DFT results

crystal & system & method & remark & Ir 4f7/2 XPS peak position on a Fermi-referenced binding-energy scale calibrated with one measured line [eV] & Ir 4f7/2 binding energy shift relative to the substrate peak [eV] & initial-state Ir 4f7/2 chemical shift referenced to the substrate signal [eV] & final-state contribution to the Ir 4f7/2 core-level shift relative to the substrate peak [eV] \\
\hline
Ir(111)-(2×2) with 0.25 ML of O in fcc sites & surface Ir atom (bonded to 9 Ir, and to C of the adsorbate; 1.0 Å below the adsorbate-free surface's top heavy atom) beside intact adsorbed Mo(CO)6, surface concentration Γ = 0.98 nm⁻² & r²SCAN ΔSCF on r²SCAN+rVV10 geometries & its lab check passed, but had no case like this; partly dissociated, with a bond stretched by over 18%; at best metastable, as a reacted form is lower; a bond of the surface opens & 61.20 & 0.39 & 0.02 & 0.37 \\